Calculated properties

## Li2CaSiSe4 (I-4, No. 82)
PBEsol results
G_VRH: 7.16 GPa
Young's modulus (Voigt–Reuss–Hill average): 19.96 GPa
elastic modulus C11: 39.26 GPa
elastic modulus C12: 23.88 GPa
elastic modulus C13: 28.86 GPa